Simulation summary

r2SCAN meta-GGA gives a neutral Ti vacancy (Vac<sub>Ti</sub>) in TiVO<sub>3</sub> [R3c] (40-atom cell, from the pure elements) an E<sub>form</sub> of 4.81 eV.
r2SCAN meta-GGA predicts that a Ga substitutional on Ge (Ga<sub>Ge</sub>) (9-fold site) in BaPd<sub>6</sub>Ge<sub>4</sub> [P-6m2] (1 in 12) has an a-axis lattice constant of 7.290 angstrom, a length of lattice vector c of 4.132 angstrom, a ⟨d⟩ from the doped site to its 9 NNs of 2.611 angstrom and a per-atom volume change ΔV/V<sub>0</sub> of -0.158 %.
DFT (PBEsol) gives the (100) surface of In2AsSb [P4/nmm] (8.5 Å film) (remark: doubtful) a D(E) averaged from about 0.2 eV below to about 0.2 eV above E<sub>F</sub> of 0.377 states/eV per atom.
r2SCAN meta-GGA predicts that Ti<sub>6</sub>FeCo<sub>3</sub>Zn<sub>2</sub> [I4mm] (remark: doubtful) has a D(E) averaged from about 0.4 eV below to about 0.4 eV above E<sub>F</sub> of 0.630 states/eV per atom, a spin polarisation of the electronic states near the Fermi level of 42.68 % and a maximum site-projected spin moment of 1.586 μB.
BEEF-vdW gives Ca<sub>2</sub>PdAu (110) [Fm-3m] (7.5 Å film) an E<sub>vac</sub> − E<sub>F</sub> of 3.20 eV.
r2SCAN meta-GGA predicts that Cu substituting for Ir in RuIr3 [Pm-3m] (1 in 24) has an a-axis lattice constant of 3.822 angstrom, a ⟨d⟩ from the doped site to its 12 NNs of 2.710 angstrom and a per-atom volume change ΔV/V<sub>0</sub> of -0.403 %.
DFT (PBEsol) predicts that ordered K<sub>2.5</sub>Li<sub>0.5</sub>Sb [R-3m] has a volume of 36.7 Å³/atom.
DFT (PBEsol) predicts that an Ag substitutional on Ti (Ag<sub>Ti</sub>) in Ti<sub>2</sub>Mo<sub>3</sub>Si<sub>3</sub> [C2/c] (1 in 8) has a D(E) averaged from about 0.4 eV below to about 0.4 eV above E<sub>F</sub> of 0.625 states/eV per atom.
r2SCAN meta-GGA predicts that ScAgSe<sub>2</sub> (10-10) [P-3m1] (16.7 Å film) has a surface energy σ of 0.59 J/m^2.
r2SCAN+SOC predicts that a neutral N-on-C antisite (N<sub>C</sub>) in Zr<sub>7</sub>C<sub>2</sub>N<sub>5</sub> [P-1] (28-atom cell) has a D(E) averaged from about 0.4 eV below to about 0.4 eV above E<sub>F</sub> of 0.293 states/eV per atom.
r2SCAN meta-GGA predicts that a Zn substitutional on Si (Zn<sub>Si</sub>) in CdSiP<sub>2</sub> chalcopyrite (1 in 8) has a substitution energy E<sub>sub</sub> of 1.85 eV.
HSE06 hybrid DFT gives SrCa<sub>2</sub>Zn<sub>2</sub>Ga<sub>2</sub> (11-20) [R-3m] (9.0 Å film) a D(E) averaged from about 0.2 eV below to about 0.2 eV above E<sub>F</sub> of 0.278 states/eV per atom.
r2SCAN meta-GGA predicts that BaAg<sub>2</sub>GaSn [P4/nmm] has a D(E) averaged from about 0.2 eV below to about 0.2 eV above E<sub>F</sub> of 0.486 states/eV per atom.
DFT-LDA predicts that an atomically thin sheet of SnReS<sub>4</sub> [Pmma] (1 layer) has an E<sub>vac</sub> − E<sub>F</sub> of 3.58 eV.
DFT (PBEsol) predicts that the (100) surface of Cd2Zn3S4Se [I-4m2] (3.9 Å film) has a surface energy σ of 0.37 J/m^2.
SCAN gives In<sub>2</sub>GaAl<sub>3</sub>As<sub>6</sub> [P31m] a calculated width of the largest electronic gap close to E<sub>F</sub> of 1.051 eV and a calculated ε(lowest unoccupied) − ε(highest occupied) of 1.051 eV.